The reaction Mo(cht)(CO)2* + H2 → Mo(cht)(CO)2(H2) (which leaves the surface) on β-Si3N4(0001) with 6.0 OH and 6.0 NH per nm², carrying the product of Mo(cht)(CO)3 → Mo(cht)(CO)2* + CO (A = 1.50 nm² per cell) was studied in r2SCAN+rVV10 (remark: the precursor's own reaction is doubtful; the slab has a lower form), where its dTS(Mo–H) of the bond formed in the reaction equals 2.33 Å, its dTS(Mo–O) of the bond cleaved in the reaction equals 2.71 Å, its lower bound on the imaginary frequency of the transition state equals 110 1/cm and its zero-point energy correction to the transition-state energy relative to the separated reactants equals 0.09 eV.